Calculated properties

Formula & Symmetry & Functional & Result \\
\hline
Sr₇Sn₃O₂ & Cmmm & r²SCAN & partial DOS of Sr 4d states at E_F per eV and Sr atom 0.23; partial DOS of Sn 5s states at E_F per eV and Sn atom 0.028; partial DOS of Sn 5p states at E_F per eV and Sn atom 0.74; partial DOS of O 2p states at E_F per eV and O atom 0.014 \\
InPoI & P2₁/c & r2SCAN+rVV10 & energy above the ground-state hull 0.0 meV atom⁻¹; E_coh per atom 2.64 eV atom⁻¹; ρ_calc 6.23 g/cc; formation energy with SOC -0.412 eV atom⁻¹ \\